Crystal; Case; Theory; Remark; Result
splitting of chemisorbed SiBrI3 into adsorbed SiBrI2 and an iodine adatom on Si-terminated TaSi2(10-12); -; harmonic transition-state theory on r²SCAN+rVV10//rev-vdW-DF2; "the same calculation in rev-vdW-DF2 missed its lab check on barriers; the surface itself rearranges"; log10 of the reverse rate coefficient in s⁻¹ per surface site at 300 °C, for unit coverages of the reacting species -4.3
Si-terminated hexagonal MoSi2(10-11) with one Mo atom 4.6 Å below the surface replaced by Zn; -; RPBE on rescaled rev-vdW-DF2 geometries; the same calculation in rev-vdW-DF2 missed its lab check on pure metals; reaction energy ΔE for host + Zn(s) → Zn-substituted host + Mo(s) 3.33 eV
tetragonal ZrO2; Ir incorporated on the Zr sublattice, at the chemical-potential limit giving the lowest formation energy, Δμ(Ir) = -0.66 eV, Δμ(Zr) = -8.96 eV (elemental references); r²SCAN with HSE06 band edges; not checked against measurements; "E_f(q = +6, EF = E_VBM) -6.74 eV; E_f(q = +5, EF = E_VBM) -5.69 eV; E_f(q = +4, EF = E_VBM) -4.37 eV; E_f(q = +3, EF = E_VBM) -3.09 eV; E_f(q = +2, EF = E_VBM) -2.07 eV; E_f(q = +1, EF = E_VBM) -0.24 eV"
amorphous SiO2 with 4.1 OH per nm²; "tricarbonyl(trimethylenemethane)ruthenium adsorbed on a full inhibitor layer of (tert-butyl)(dimethylamino)dimethylsilane (bound by SiMe2(tBu)(NMe2) + H* → SiC6H15* + C2H7N; 2.1 per nm²), less one molecule per cell,, 1.45 nm² cell, gas at 10 Pa"; transition-state theory on optB88-vdW//r²SCAN+rVV10; "not checked against measurements; one patch of a glass that a learned potential made; the slab has a lower form; with estimated vibrations"; common logarithm of the fraction of sites occupied by the intact molecule at equilibrium at 250 °C, disregarding reactions -6.0